[optB88-vdW] α-Ga₂O₃, -1.5% isotropic strain within the (0001) plane: harmonic average of the effective mass of holes over crystal directions = 1.295 mₑ
[PBEsol] orthorhombic BaHf₂O₆Sr (Pmm2), (100)-plane biaxial strain: +3%, cell clamped out of plane (remark: doubtful): harmonic average of the effective mass of holes over crystal directions = 1.581 mₑ
[revPBE] orthorhombic BrCl₃Li₄ (Cmmm): harmonic average of the effective mass of holes over crystal directions = 0.982 mₑ, Hill shear modulus = 15.50 GPa, E_VRH = 38.78 GPa
[PBEsol] Ba2LaNbO6 (C2/m), -2.4% biaxial strain in the (010) plane, other dimensions held (remark: doubtful): harmonic average of the effective mass of holes over crystal directions = 1.329 mₑ
[PBEsol] monoclinic C₂HgSe₂ (Pc): harmonic average of the effective mass of holes over crystal directions = 0.995 mₑ
[TPSS] cubic SrZrO3 (Pm-3m), +3% biaxial strain in the (111) plane, other dimensions held: harmonic average of the effective mass of holes over crystal directions = 1.341 mₑ
[PBEsol] monoclinic O₅SbTa (Pm): harmonic average of the effective mass of holes over crystal directions = 2.035 mₑ
[r²SCAN] orthorhombic Al₂In₃P₂Sb₃ (Imm2): harmonic average of the effective mass of holes over crystal directions = 0.121 mₑ